When a (10-10) film of CaBi (~13 Å thick, outermost Ca replaced by Ba) is calculated with DFT (PBEsol), the average nearest-neighbor distance is 3.247 Å, the height difference Δz between the highest and lowest atoms is 11.71 Å and the nearest-neighbour distance from a substitution site to the rest of the slab is 3.365 Å.
When a neutral oxygen vacancy defect (Vac_O) (site 1 of 3) in Ba3LaTi4O12 (space group #123) (40-site supercell) is calculated with DFT (r2SCAN), the DOS near EF (about ±0.4 eV) is 0.281 states/eV per atom.
We ran DFT (r2SCAN) on the (110) YScIn2N4 surface (space group #99) (film 11.7 angstroms in thickness) and found that its CBM depth below vacuum is 2.89 eV.
We ran DFT (r2SCAN) on a neutral yttrium vacancy defect (Vac_Y) in Y2AgSn (space group #123) (32-site supercell) and found that its average nearest-neighbor outward relaxation at the defect site is -0.030 Å and its largest displacement of a host atom is 0.216 Å.
We ran r2SCAN+D4 on the (010) LiCaGaN2 surface (space group #14) (film 3.4 angstroms in thickness) and found that its CBM depth below vacuum is 2.48 eV.
When a (110) film of RhZn (about 10 Å thick, with Au for the outermost Rh) is calculated with DFT (LDA) (remark: doubtful), the DOS near EF (about ±0.2 eV) is 0.417 states/eV per atom.
When NdScGe (space group #139) is calculated with PBEsol+SOC, the DOS near EF (about ±0.2 eV) is 2.396 states/eV per atom, the maximum atom-resolved spin moment is 3.176 Bohr magnetons and the largest single-atom μ_orb (magnitude) is 2.203 Bohr magnetons.
When molybdenum at the aluminum position (Mo_Al) in cubic titanium trialuminide (1 of 24 replaced) is calculated with DFT (LDA), the DOS near EF (about ±0.4 eV) is 0.515 states/eV per atom.